DFT results

O vacancy in a-Ga$_{2}$O$_{3}$, avg. of 25 O sites, NN = 3 Ga
functional: HSE
remark: a learned potential made the glass; not checked against measurements; the RPA puts such levels lower in energy
depth of the ε(+2/0) transition level below the CBM, after any downhill hop at each charge: 0.28 eV

CuAu-type InGaAs$_{2}$, complex of sulfur at the arsenic position and a gallium monovacancy (S$_\text{As}$–V$_\text{Ga}$), ordered alloy, lowest-energy configuration for each charge state
functional: HSE
remark: not checked against measurements
relaxation volume for q = -1, E$_{F}$ at the VBM: -13.2 Å3
V$_{rel}$ (q = -1, E$_{F}$ = CBM): -29.8 Å3
strain derivative of the defect formation energy, dE_f/dε, for biaxial tension in the (001) plane, q = -1, E$_{F}$ at the VBM: 39 meV/%
strain coefficient of the formation energy (tension positive) for uniaxial loading along [100] of the tetragonal cell with free lateral relaxation, most negative or least positive over orientations, charge -1, Fermi level at E$_{V}$: 10 meV/%
upper limit over orientations of the formation energy vs. tensile strain slope, [100] uniaxial stress in the tetragonal setting, charge -1, Fermi energy at the valence band edge: 27 meV/%

In-Zn-O in the amorphous phase (In:Zn at. ratio 1:2), In atom (bonded to 5 O; 4.00 Å from the defect) at interstitial H (charge -1; as H on metal; nearest metals Zn at 1.6 Å, Zn at 1.7 Å, In at 2.8 Å, Zn at 2.8 Å and Zn at 3.3 Å)
functional: HSE06 on r2SCAN geometries
remark: such values missed their lab check, which had only other elements; a learned potential made the glass; usually not the lowest form at this charge
QCC C_Q for In-115: -114 MHz

solid Sc(C12H24N3)3 (C12H24N3 has SMILES CC(C)N=C([N-]C(C)C)N1CCCCC1), molecular crystal, SG P$\bar{1}$, 2 f.u./primitive cell, hypothetical packing modeled on the Ce analog
functional: r2SCAN-D4//rev-vdW-DF2
remark: the same calculation in rev-vdW-DF2 missed its lab check on differences between like compounds
E$_{sub}$ (no ZPE or thermal corrections): 151.7 kJ/mol
heat of sublimation at 298 K (approximated as static energy − 2RT): 146.7 kJ/mol
D4 contribution to ΔE$_{sub}$ (static): 119.6 kJ/mol

SiH$_{2}$I$_{2}$(ad) → SiH$_{2}$I(ad) + I(ad) on Ni-terminated δ-Ni$_{2}$Si(100) (axis lengths b < a < c) with Ni precoverage 22.9 nm⁻², A = 1.05 nm²
functional: r2SCAN+rVV10//rev-vdW-DF2
remark: the same calculation in rev-vdW-DF2 missed its lab check on clean surfaces' barriers; may include the slab's own magnetism; the saddle is mainly another motion than the bond's breaking; further bonds break past the saddle
transition-state level on the energy profile, with the gas-phase reactant as zero: -1.53 eV

reaction HfCpCl3* + H* → HfCpCl2* + HCl* on Hf/N-terminated HfN(100)
functional: r2SCAN+rVV10//rev-vdW-DF2
remark: the same calculation in rev-vdW-DF2 missed its lab check; freeing the products takes more than this barrier; only an estimate, as no saddle converged; a reactant or product has no intact minimum
transition-state energy relative to the separately adsorbed reactants: 3.03 eV

HfZrO4 (space group Pc), F on O's site next to W on Hf's site, polar orthorhombic phase, Hf and Zr in alternate (001) planes, charge +1, spin 1, on the O site with 2 Hf and 1 Zr at a mean 2.11 Å, about C1 symmetry, nucleus: Hf with 7 O at 2.03 to 2.24 Å, 3.42 Å from the atom with the most spin
functional: PBEsol on HSE06 geometries
remark: hardly checked against measurements for such a metal; the isotropic part lacks core polarization
isotropic hyperfine coupling constant of ¹⁷⁷Hf: 11.0 MHz
axial part (A∥ − A$_{iso}$)/2 of the ¹⁷⁷Hf hyperfine tensor: 0.49 MHz

zinc-blende GaAs (space group F-43m), Zr on Ga's site, charge 0, spin 1/2, about D2 symmetry, nucleus: As with 3 Ga at 2.44 to 2.45 Å and 1 Zr at 2.61 Å, 2.61 Å from the atom with the most spin, mean of 4 alike
functional: DD-PBE0 on HSE06 geometries
⁷⁵As nuclear quadrupole coupling constant: -106 MHz
N↑ − N↓ in the atom's Voronoi cell: 0.021 electrons